Task: estimate the hybrid DFT (HSE06) result for a Nb dopant on a Mo site (Nb_Mo) in Zr2MoRh [P4/mmm] (site fraction 1/8).
Answer: density of states within about 0.4 eV of the Fermi energy 0.630 states/eV per atom